1. NiPtGeSi [Pmn21], (100) surface, 7.1 Å film: MACE-MPA-0 (machine-learned potential) γ_surf 1.35 J m-2
2. ScAl3N4 [P3m1, No. 156], (11-20) surface, 6.4 Å thick: PBEsol γ_surf 1.86 J m-2
3. MgTiNi2Bi2 [R3m, No. 160], (11-20) surface, 8.6 Å thick: PBE γ_surf 1.09 J m-2
4. α-cristobalite SiO2 [P4_12_12, No. 92], (001) surface, 12.4 Å thick: SevenNet-l3i5 (machine-learned potential) γ_surf 1.90 J m-2; vs observed: SiO2 (amorphous): mean surface energy = 0.27 J/m² (surface enthalpy)
5. wurtzite CdSe [P63mc], (10-10) surface, 7.4 Å film: PBEsol+D3(BJ) (remark: doubtful: it includes the strain energy of another functional's geometry) γ_surf 0.50 J m-2
6. K4PtNi [R-3m], (11-20) surface, 10.7 Å film: PBEsol γ_surf 0.24 J m-2
7. Lu [P63/mmc], (0001) surface, 10.9 Å film: PBEsol (remark: doubtful: it includes the strain energy of another functional's geometry) γ_surf 1.27 J m-2
8. B1 BaO, (001) surface, 11.0 Å thick: PBEsol γ_surf 0.33 J m-2